DFT results

Compound	Case	Theory	Remark	⁶⁷Zn C_Q [MHz]	Asymmetry η<sub>Q</sub> of the quadrupole coupling tensor
amorphous multicomponent oxide with In, Ga and Zn cations in a mole ratio of 2:1:1	Zn atom (bonded to 4 O at 1.89 to 2.08 Å), pristine structure from quench run 7	r2SCAN	such values missed their lab check; a learned potential made the glass	-26.2	0.43